Simulation summary

An arsenic atom occupying an aluminum lattice site in tialite (TiAl2O5) (1 in 12) was studied in HSE06, where its computed largest gap near E_F equals 2.720 eV and its computed energy gap between occupied and unoccupied states equals 2.720 eV.

the MnP-type NiSi (001) surface in Pnma, #62 (13.8 Å film) was studied in HSEsol, where its computed VBM–CBM gap equals 0.00 eV. Measurements on bulk NiSi (Pnma) find a band gap of 0 eV (metallic, no gap).

Within HSE12s, the neutral germanium self-interstitial in NbGeAs in P4/nmm, #129 (24-atom cell) is found to have a DOS within ~0.4 eV of E_F of 0.301 states/eV per atom.

Within HSEsol, a (100) slab of Zr4NiGe (zirconium nickel germanide) in I422, #97 (13.0 Å film) is found to have a DOS within ~0.2 eV of E_F of 0.854 states/eV per atom.

A (100) film of Ta2WMo6 (about 12 Å thick (on the ordered crystal's own axes)) was studied in r²SCAN, where its computed VBM–CBM gap equals 0.00 eV.

Within PBEsol, the (100) surface of Rb5H3Cl2 in C2/m (12.5 Å film) is found to have an ionization energy of 3.48 eV.

A (110) slab of Co-Pt compound CoPt in I41/amd, #141 (9.2 Å film) was studied in HSE06 (remark: doubtful: the cells may be in different spin or electronic states, so their differences needn't come from the stated change), where its net magnetic moment μ equals 1.26 μB/atom.

Within HSEsol, the Pb6Se5Te (10-10) surface in P-3m1, #164 (11.3 Å film) is found to have a computed direct gap E_g,dir of 1.166 eV.